Relaxed structures from a DFT study of vanadium (V, which isn't a vacancy) on Ge's site in Ge (Fd-3m)

They can include metastable forms and reference structures, such as a clean host or a free molecule. Learned potentials proposed many of the starting structures, and made any amorphous part.

A periodic cell (Ge439V, charge -1, net moment 2 μB), relaxed in r2SCAN:
440
Lattice="-14.19 8.514 17.028 -8.514 -17.028 -14.19 5.676 -5.676 22.7039" pbc="T T T"
Ge -8.509 -17.033 -11.358
Ge -7.097 -15.609 -9.936
Ge -8.513 -14.191 -8.515
Ge -5.675 -11.346 -8.508
Ge -7.096 -18.447 -7.099
Ge -9.934 -15.609 -7.096
Ge -12.765 -12.771 -7.103
Ge -7.096 -12.77 -7.096
Ge -8.513 -17.029 -5.678
Ge -11.351 -14.191 -5.676
Ge -5.676 -14.19 -5.676
Ge -8.515 -11.352 -5.675
Ge -5.676 -8.511 -5.673
Ge -7.097 -15.609 -4.258
Ge -15.598 -12.766 -4.269
Ge -9.936 -12.77 -4.257
Ge -7.097 -9.933 -4.258
Ge -4.256 -7.093 -4.257
Ge -5.677 -17.028 -2.838
Ge -8.518 -14.192 -2.838
Ge -17.022 -11.373 -2.843
Ge -11.355 -11.353 -2.837
Ge -5.682 -11.357 -2.838
Ge -8.515 -8.514 -2.837
Ge -5.673 -5.675 -2.836
Ge -7.096 -18.448 -1.419
Ge -9.937 -15.61 -1.419
Ge -4.259 -15.608 -1.42
Ge -12.777 -12.769 -1.418
Ge -7.101 -12.774 -1.42
Ge -15.622 -9.933 -1.419
Ge -9.937 -9.933 -1.42
Ge -4.266 -9.94 -1.419
Ge -7.095 -7.095 -1.42
Ge -4.252 -4.255 -1.421
Ge -5.676 -19.866 0
Ge -8.515 -17.028 0
Ge -11.356 -14.19 0
Ge -5.678 -14.19 0
Ge -14.2 -11.352 0.001
Ge -8.517 -11.352 0
Ge -2.84 -11.353 0.001
Ge -17.021 -8.507 0.021
Ge -11.355 -8.515 0
Ge -5.678 -8.515 0.001
Ge -8.513 -5.676 0
Ge -2.836 -5.677 0.002
Ge -5.672 -2.838 0
Ge -4.258 -18.447 1.419
Ge -7.098 -15.609 1.418
Ge -15.624 -12.771 1.418
Ge -9.938 -12.771 1.419
Ge -4.259 -12.773 1.419
Ge -18.441 -9.926 1.424
Ge -12.777 -9.934 1.417
Ge -7.098 -9.934 1.418
Ge -15.597 -7.082 1.414
Ge -9.935 -7.097 1.416
Ge -4.258 -7.095 1.418
Ge -7.095 -4.257 1.417
Ge -1.432 -4.252 1.431
Ge -4.256 -1.418 1.418
Ge -5.678 -17.027 2.838
Ge -14.197 -14.185 2.834
Ge -8.516 -14.189 2.838
Ge -2.839 -14.192 2.838
Ge -11.356 -11.351 2.838
Ge -5.677 -11.352 2.838
Ge -17.023 -11.33 2.845
Ge -19.844 -8.508 2.844
Ge -14.192 -8.513 2.839
Ge -8.516 -8.515 2.838
Ge -2.838 -8.514 2.838
Ge -11.351 -5.678 2.837
Ge -5.677 -5.677 2.839
Ge -8.512 -2.838 2.838
Ge -2.848 -2.839 2.848
Ge -4.27 -21.272 4.261
Ge -7.103 -18.44 4.257
Ge -9.937 -15.606 4.257
Ge -4.258 -15.611 4.257
Ge -12.776 -12.771 4.257
Ge -7.097 -12.771 4.257
Ge -15.598 -9.937 4.269
Ge -9.936 -9.934 4.256
Ge -4.258 -9.934 4.256
Ge -18.452 -7.082 4.268
Ge -12.772 -7.096 4.256
Ge -7.098 -7.096 4.255
Ge -1.419 -7.095 4.256
Ge -15.61 -4.257 4.256
Ge -9.933 -4.259 4.253
Ge -4.265 -4.257 4.263
Ge -7.095 -1.418 4.256
Ge -1.42 -1.418 4.254
Ge -4.256 1.419 4.255
Ge -5.686 -19.856 5.676
Ge -8.519 -17.022 5.677
Ge -2.837 -17.031 5.676
Ge -11.356 -14.187 5.676
Ge -5.676 -14.19 5.676
Ge -8.515 -11.352 5.676
Ge -2.838 -11.353 5.676
Ge -14.182 -11.349 5.687
Ge -17.028 -8.513 5.674
Ge -11.352 -8.513 5.677
Ge -5.677 -8.514 5.675
Ge -19.864 -5.666 5.686
Ge -14.19 -5.676 5.676
Ge -8.514 -5.676 5.677
Ge -2.839 -5.677 5.676
Ge -11.352 -2.842 5.672
Ge -5.68 -2.838 5.681
Ge 0 -2.839 5.673
Ge -8.513 0 5.676
Ge -2.837 0 5.676
Ge -4.257 -18.449 7.096
Ge -12.773 -15.609 7.095
Ge -7.096 -15.609 7.095
Ge -15.61 -12.772 7.093
Ge -9.934 -12.771 7.095
Ge -4.258 -12.772 7.094
Ge -18.449 -9.935 7.089
Ge -12.765 -9.933 7.103
Ge -7.096 -9.933 7.094
Ge -1.42 -9.934 7.094
Ge -15.611 -7.096 7.094
Ge -9.934 -7.095 7.095
Ge -4.259 -7.096 7.093
Ge -12.773 -4.257 7.094
Ge -7.099 -4.258 7.098
Ge -1.42 -4.256 7.092
Ge -18.447 -4.25 7.102
Ge -15.609 -1.417 7.095
Ge -9.934 -1.425 7.088
Ge -4.258 -1.418 7.095
Ge -7.096 1.42 7.094
Ge -2.833 -19.872 8.509
Ge -5.674 -17.028 8.514
Ge -14.191 -14.189 8.515
Ge -8.514 -14.19 8.515
Ge -2.837 -14.191 8.514
Ge -17.029 -11.351 8.512
Ge -11.347 -11.351 8.52
Ge -5.676 -11.352 8.514
Ge -19.865 -8.514 8.511
Ge -14.19 -8.513 8.516
Ge -8.513 -8.513 8.515
Ge -2.84 -8.515 8.513
Ge -17.028 -5.676 8.515
Ge -11.352 -5.675 8.515
Ge -5.676 -5.677 8.515
Ge 0 -5.676 8.512
Ge -14.19 -2.836 8.514
Ge -8.516 -2.838 8.516
Ge -2.838 -2.838 8.513
Ge -11.351 -0.009 8.506
Ge -5.677 0.001 8.515
Ge -8.513 2.838 8.516
Ge -4.255 -21.287 9.929
Ge -7.094 -18.447 9.933
Ge -1.419 -18.449 9.931
Ge -9.934 -15.609 9.933
Ge -4.257 -15.609 9.933
Ge -12.772 -12.771 9.934
Ge -7.096 -12.771 9.933
Ge -1.42 -12.772 9.933
Ge -15.61 -9.934 9.932
Ge -9.93 -9.932 9.936
Ge -4.258 -9.933 9.933
Ge -18.449 -7.096 9.931
Ge -12.772 -7.094 9.933
Ge -7.096 -7.095 9.934
Ge -1.423 -7.095 9.928
Ge -15.61 -4.255 9.931
Ge -9.936 -4.256 9.935
Ge -4.258 -4.257 9.932
Ge 1.419 -4.257 9.93
Ge -18.447 -1.414 9.936
Ge -12.773 -1.417 9.933
Ge -7.097 -1.418 9.933
Ge -1.419 -1.419 9.932
Ge -9.939 1.408 9.921
Ge -4.259 1.42 9.933
Ge -5.672 -19.868 11.349
Ge -2.835 -17.028 11.349
Ge -0.005 -8.515 11.347
Ge -11.331 2.833 11.347
Ge -8.513 -17.028 11.352
Ge -11.352 -14.19 11.354
Ge -5.676 -14.189 11.352
Ge 0.002 -14.19 11.353
Ge -14.19 -11.351 11.353
Ge -8.512 -11.351 11.355
Ge -2.838 -11.352 11.353
Ge -17.028 -8.513 11.351
Ge -11.352 -8.513 11.353
Ge -5.676 -8.514 11.353
Ge -14.189 -5.672 11.352
Ge -8.514 -5.675 11.353
Ge -2.838 -5.676 11.351
Ge -17.027 -2.836 11.353
Ge -11.352 -2.834 11.354
Ge -5.676 -2.839 11.351
Ge 0.001 -2.839 11.351
Ge -14.186 0.006 11.357
Ge -8.513 0.002 11.352
Ge -2.838 -0.001 11.351
Ge -5.678 2.838 11.352
Ge -4.254 -18.448 12.766
Ge -12.771 -15.609 12.773
Ge -7.095 -15.609 12.77
Ge -1.419 -15.609 12.771
Ge -15.609 -12.772 12.771
Ge -9.933 -12.77 12.771
Ge -4.258 -12.771 12.771
Ge -18.448 -9.933 12.769
Ge -12.772 -9.932 12.77
Ge -7.094 -9.932 12.773
Ge -1.42 -9.933 12.77
Ge -15.61 -7.091 12.767
Ge -9.934 -7.094 12.772
Ge -4.257 -7.095 12.771
Ge 1.414 -7.097 12.762
Ge -18.449 -4.256 12.77
Ge -12.772 -4.254 12.772
Ge -7.097 -4.256 12.771
Ge -1.416 -4.261 12.769
Ge -15.61 -1.417 12.77
Ge -9.936 -1.413 12.772
Ge -4.251 -1.427 12.77
Ge -12.771 1.431 12.771
Ge -7.083 1.406 12.775
Ge -9.93 4.254 12.768
Ge -11.352 -17.028 14.194
Ge -5.671 -17.028 14.185
Ge -14.191 -14.19 14.193
Ge -8.514 -14.19 14.191
Ge -2.838 -14.19 14.191
Ge -17.029 -11.351 14.189
Ge -11.352 -11.352 14.191
Ge -5.675 -11.352 14.193
Ge 0.001 -11.351 14.191
Ge -14.19 -8.508 14.186
Ge -8.514 -8.513 14.192
Ge -2.837 -8.514 14.191
Ge -17.029 -5.674 14.19
Ge -11.352 -5.673 14.191
Ge -5.676 -5.675 14.19
Ge 0.002 -5.678 14.189
Ge -14.19 -2.834 14.192
Ge -8.514 -2.834 14.19
Ge -2.834 -2.843 14.189
Ge -17.038 -0.01 14.192
Ge -11.352 0.01 14.191
Ge -5.666 -0.01 14.189
Ge -14.196 2.832 14.211
Ge -8.508 2.832 14.168
V -11.351 5.677 14.194
Ge -9.934 -15.607 15.61
Ge -4.258 -15.609 15.608
Ge -12.771 -12.771 15.61
Ge -7.096 -12.771 15.61
Ge -1.419 -12.771 15.608
Ge -15.61 -9.926 15.601
Ge -9.934 -9.933 15.61
Ge -4.257 -9.933 15.61
Ge 1.421 -9.934 15.609
Ge -12.771 -7.094 15.608
Ge -7.095 -7.094 15.609
Ge -1.418 -7.096 15.609
Ge -15.61 -4.256 15.608
Ge -9.933 -4.254 15.609
Ge -4.257 -4.257 15.609
Ge 1.419 -4.258 15.609
Ge -12.77 -1.414 15.607
Ge -7.096 -1.417 15.61
Ge -1.421 -1.42 15.609
Ge -15.622 1.407 15.604
Ge -9.934 1.432 15.608
Ge -4.261 1.419 15.61
Ge -12.776 4.252 15.612
Ge -8.504 -17.029 17.019
Ge -11.356 -14.194 17.034
Ge -5.676 -14.19 17.029
Ge -8.516 -11.353 17.031
Ge -2.836 -11.351 17.029
Ge -14.191 -11.342 17.018
Ge -17.029 -8.513 17.027
Ge -11.352 -8.513 17.029
Ge -5.676 -8.514 17.029
Ge 0.004 -8.513 17.029
Ge -14.191 -5.675 17.029
Ge -8.514 -5.674 17.028
Ge -2.836 -5.676 17.028
Ge 2.841 -5.675 17.027
Ge -11.353 -2.835 17.029
Ge -5.676 -2.837 17.028
Ge 0 -2.837 17.028
Ge -14.191 0.002 17.03
Ge -8.518 0.006 17.024
Ge -2.839 0.002 17.028
Ge -11.373 2.832 17.034
Ge -14.196 5.654 17.034
Ge -7.097 -15.608 18.446
Ge -15.605 -12.759 18.434
Ge -9.936 -12.773 18.448
Ge -4.257 -12.77 18.446
Ge -12.77 -9.934 18.446
Ge -7.096 -9.933 18.446
Ge -1.416 -9.933 18.447
Ge -15.609 -7.096 18.446
Ge -9.933 -7.094 18.446
Ge -4.256 -7.095 18.447
Ge 1.424 -7.096 18.448
Ge -12.771 -4.256 18.446
Ge -7.094 -4.257 18.447
Ge -1.418 -4.257 18.447
Ge -15.609 -1.419 18.446
Ge -9.932 -1.418 18.447
Ge -4.258 -1.418 18.447
Ge -7.098 1.421 18.444
Ge -9.935 4.258 18.434
Ge -12.771 7.094 18.434
Ge -12.772 -15.609 18.459
Ge -12.767 1.406 18.459
Ge -14.211 -14.184 19.86
Ge -8.52 -14.194 19.871
Ge -17.029 -11.353 19.865
Ge -11.356 -11.357 19.871
Ge -5.676 -11.352 19.867
Ge -14.191 -8.517 19.867
Ge -8.514 -8.514 19.867
Ge -2.835 -8.514 19.867
Ge 2.848 -8.514 19.867
Ge -11.352 -5.676 19.867
Ge -5.675 -5.675 19.867
Ge 0.004 -5.676 19.865
Ge -14.191 -2.839 19.867
Ge -8.514 -2.838 19.866
Ge -2.837 -2.837 19.866
Ge -11.353 -0.01 19.877
Ge -5.678 0.003 19.864
Ge -14.191 2.837 19.864
Ge -8.519 2.843 19.861
Ge -11.352 5.676 19.857
Ge -12.772 -12.783 21.284
Ge -7.097 -12.771 21.283
Ge -15.608 -9.938 21.286
Ge -9.933 -9.934 21.282
Ge -4.256 -9.932 21.284
Ge -12.771 -7.098 21.284
Ge -7.094 -7.095 21.284
Ge -1.416 -7.094 21.284
Ge 4.27 -7.095 21.283
Ge -15.61 -4.259 21.284
Ge -9.933 -4.258 21.285
Ge -4.256 -4.256 21.285
Ge 1.42 -4.257 21.286
Ge -12.772 -1.427 21.292
Ge -7.096 -1.418 21.284
Ge -1.42 -1.418 21.285
Ge -9.932 1.419 21.283
Ge -12.77 4.258 21.279
Ge -14.19 -11.361 22.704
Ge -8.503 -11.342 22.705
Ge -11.352 -8.517 22.704
Ge -5.67 -8.509 22.705
Ge -14.19 -5.679 22.704
Ge -8.513 -5.677 22.705
Ge -2.834 -5.673 22.704
Ge 2.845 -5.681 22.699
Ge -11.352 -2.844 22.71
Ge -5.676 -2.837 22.704
Ge 0.002 -2.837 22.704
Ge -14.191 -0.001 22.705
Ge -8.514 0.001 22.704
Ge -2.839 0.001 22.705
Ge -11.353 2.839 22.701
Ge -15.609 -12.784 24.121
Ge -12.772 -9.938 24.12
Ge -7.088 -9.926 24.122
Ge -15.61 -7.098 24.122
Ge -9.934 -7.097 24.121
Ge -4.253 -7.091 24.122
Ge -12.772 -4.262 24.125
Ge -7.095 -4.257 24.123
Ge -1.418 -4.254 24.123
Ge -9.933 -1.42 24.123
Ge -4.258 -1.418 24.124
Ge -12.771 1.419 24.121
Ge -7.095 1.418 24.124
Ge -9.934 4.256 24.12
Ge -11.351 -11.353 25.543
Ge -14.188 -8.517 25.541
Ge -8.513 -8.513 25.543
Ge -11.351 -5.679 25.544
Ge -5.674 -5.675 25.543
Ge 0.002 -5.676 25.541
Ge -14.19 -2.839 25.542
Ge -8.513 -2.837 25.543
Ge -2.837 -2.837 25.543
Ge -11.352 0 25.542
Ge -5.676 0 25.545
Ge -8.514 2.839 25.542
Ge -11.352 5.676 25.539
Ge -12.772 -7.098 26.961
Ge -7.095 -7.094 26.96
Ge -9.934 -4.258 26.96
Ge -4.258 -4.255 26.962
Ge -12.772 -1.42 26.96
Ge -7.095 -1.419 26.963
Ge -1.42 -1.418 26.962
Ge -9.933 1.418 26.961
Ge -11.35 -8.513 28.383
Ge -8.513 -5.674 28.381
Ge -11.351 -2.838 28.381
Ge -5.675 -2.837 28.384
Ge 0.002 -2.839 28.379
Ge -8.513 0.001 28.383
Ge -11.352 2.839 28.378
Ge -12.771 -4.257 29.799
Ge -7.096 -4.256 29.801
Ge -9.932 -1.421 29.8
Ge -4.259 -1.417 29.804
Ge -7.094 1.418 29.803
Ge -9.933 4.256 29.798
Ge -11.349 -5.673 31.221
Ge -8.509 -2.833 31.224
Ge -11.36 0 31.208
Ge -5.676 0.001 31.228
Ge -8.515 2.839 31.22
Ge -9.931 -4.254 32.639
Ge -7.095 -1.418 32.649
Ge -9.945 1.414 32.624
Ge -11.346 -2.833 34.061
Ge -8.519 0.021 34.05
Ge -9.921 -1.418 35.475
Ge -7.098 1.422 35.472
Ge -8.52 2.845 36.871
